Simulation summary

Crystal	Symmetry	Theory	Result
Sr5IrSnN2	P4/mmm	r2SCAN+rVV10	per-atom electron population of the occupied Ir(5d) states 7.7; iridium 5d band centre (filled states only, Fermi level at zero) -3.05 eV; per-atom electron population of the occupied Sn(5s) states 1.7; tin 5s band centre (filled states only, Fermi level at zero) -6.58 eV; per-atom electron population of the occupied Sn(5p) states 4.4; tin 5p band centre (filled states only, Fermi level at zero) -1.19 eV
trigonal F6InMoPb	P-31c	HSE06	max. abs. magnetic moment per Mo atom (within atomic spheres) 1.76 μ_B
Ag2HgCdF8	F222	r2SCAN	magnetic moment 0.17 μB per atom
cubic MgNi4Sb	F-43m	r2SCAN	unscreened free-carrier plasma energy ħω_p 3.11 eV; lowest bulk plasmon energy 16.36 eV; LSPR quality factor −ε′/ε″ (λ = 633 nm) 0.23; solar absorptance of an opaque sample 38 %; luminous transmittance of a 10 nm thick film 22 %; average imaginary part of the interband relative permittivity (800–2500 nm) 50
hexagonal LiMgTl	P6_3/mmc	r2SCAN	reflectance at 450 nm 71 %; reflectance at 550 nm 67 %; reflectance at 633 nm 76 %; reflectance at 650 nm 77 %
trigonal AsBi2Hf4P	P-3m1	r2SCAN	Im ε_inter at ħω = 0.5 eV 55; Im ε_inter at ħω = 0.75 eV 43; Im ε_inter at ħω = 1 eV 34; Im ε_inter at ħω = 1.25 eV 28; Im ε_inter at ħω = 1.5 eV 23; Im ε_inter at ħω = 2 eV 15
rhombohedral I6In2NpTl	R3	r2SCAN+rVV10	μ0M 0.10 T
orthorhombic OsSiTi	Ima2	r2SCAN	unscreened free-carrier plasma energy ħω_p 1.98 eV; minimum unscreened plasma energy over polarizations 1.34 eV; lowest bulk plasmon energy 22.85 eV; solar absorptance of an opaque sample 46 %; luminous transmittance of a 10 nm thick film 15 %; width of the photon-energy range with hyperbolic dispersion 0.00 eV